First-principles data

- Rh2Ni (Pmmn), (010) surface, 9.2 Å film: r2SCAN+rVV10 calculated band gap 0.00 eV
- antiperovskite InNNi₃, Sc substituting for In (Sc_In), 1 in 8: PBEsol substitution energy -1.03 eV
- In₂MgP₂ (P6₃/mmc, hexagonal): MACE-MPA-0 (machine-learned potential) shear modulus (Hill average) 25.85 GPa, Young's modulus (Hill average) 67.50 GPa, elastic constant C11 92.48 GPa, elastic constant C12 36.72 GPa, elastic constant C13 36.97 GPa, elastic constant C33 117.0 GPa
- La₂Pt₃ScSi₄ (P4̄m2, tetragonal), neutral La vacancy defect (Vac_La), 30-atom cell, from the pure elements: optB88-vdW (remark: doubtful: it includes the strain energy of another functional's geometry) formation energy 4.65 eV